First-principles data

Task: estimate the HSE result for the Ti–Cl complex (Ti_Si–Cl_C) in 4H-silicon carbide (4H polytype, charge +1, spin 1, on the quasi-cubic site of C and the quasi-cubic site of Si, about Cs symmetry, nucleus: C with 4 Si at 1.86 to 1.89 Å, 6.72 Å from the atom with the most spin, mean of 2 alike) (remark: the ground state is unsure).
Answer: ¹³C Fermi contact term a 18.0 MHz, b(¹³C) (where A∥ = a + 2b) 0.65 MHz, site spin magnetisation (Voronoi-cell integration) 0.017 electrons, s-orbital spin population in the atom's PAW sphere 0.005 electrons and atomic p spin population ρp (PAW sphere) 0.007 electrons

Task: estimate the PBEsol on HSE06 geometries result for substitutional Ag (Ag_C) in diamond (carbon) (charge -1, spin 1, about C3v symmetry, nucleus: C with 4 C at 1.52 to 1.55 Å, 3.93 Å from the atom with the most spin, mean of 6 alike).
Answer: ¹³C Fermi contact term a 17.1 MHz, b(¹³C) (where A∥ = a + 2b) 1.85 MHz and site spin magnetisation (Voronoi-cell integration) 0.031 electrons